[HSE12s] Ta₅NbMo₆ in Immm, (001) surface, film thickness 6.8 Å: E_vac − EF = 4.81 eV
[DFT-PBEsol] Sr₄Mg₃Ag in P4/mmm (remark: without LO-TO splitting): highest-frequency Γ mode without LO–TO splitting = 174 cm⁻¹
[DFT (r2SCAN)] Sc₂Cr₂CSi₂ in C2/m: D(E) averaged from about 0.2 eV below to about 0.2 eV above EF = 0.331 states/eV per atom
[hybrid DFT (HSE06)] InAlSbAs in P3m1, (112̄0) surface, film thickness 13.0 Å: calculated Eg^dir = 1.401 eV
[r2SCAN+D4] MgZn5S3Te3 in P3m1, neutral Zn vacancy (site 4 of 5), 36-atom cell (remark: doubtful): net magnetic moment of the simulation cell (spin only) = 0.482 μB, largest single-site spin moment (m_max) = 0.061 μB
[DFT-PBEsol] In₂GaAl₃As₆ in P31m, neutral Al(As) (next to 1 Al, 1 Ga and 2 In), cell size N_atoms = 36 (remark: doubtful): net magnetic moment of the simulation cell (spin only) = 0.244 μB, largest single-site spin moment (m_max) = 0.029 μB
[DFT-PBEsol] SrHgPb in P6₃mc, (112̄0) surface, film thickness 7.5 Å (remark: doubtful: this method may have relaxed the cell to another structure than the given one): γ_surf = 0.66 J m-2
[optB86b-vdW] GaAl₅ in P3̄m1: D(E) averaged from about 0.4 eV below to about 0.4 eV above EF = 0.406 states/eV per atom
[DFT (LDA)] ZrTeSe4 in P2/m, sheet, 2 layers: energy of cleavage = 0.27 J m-2
[DFT-PBEsol] PdNi₅Te₄Se₄ in Imm2: D(E) averaged from about 0.4 eV below to about 0.4 eV above EF = 0.602 states/eV per atom, mixing enthalpy with respect to F4̄3m PdNi₅Se₈ and F4̄3m PdNi₅Te₈ = 15.26 meV per atom
[SOGGA] NiSnSb in R3̄m, Pb(Sb), on 1 of 8 sublattice sites (remark: doubtful): substitution energy E_sub = 0.41 eV
[PBEsol+SOC] MgY₂Se₃, (001)-cut slab, ~9 Å thick, indexed on the ordered crystal's axes, outermost Y replaced by Dy: E_vac − EF = 2.34 eV
[rVV10] Pt₄S₃Se₃Te₂ in Cm: volume per atom = 21.9 Å³/atom
[DFT (r2SCAN)] BeZn4S5 in R3m, Au substituting for Zn (site 1 of 4), 1 in 12: a-axis lattice constant = 3.740 angstrom, c-axis lattice parameter = 46.34 angstrom, average distance from the impurity site to the 4 nearest atoms = 2.437 angstrom, volume change per atom = 0.847 %
[AM05] La₂NiGaSi₂ in Imm2, (100) surface, film thickness 8.3 Å (remark: doubtful: it includes the strain energy of another functional's geometry): γ_surf = 1.39 J m-2
[rVV10] CaAuSb in P63mc, (11-20) surface, 9.3 Å film (remark: doubtful: it includes the strain energy of another functional's geometry): γ_surf = 0.83 J m-2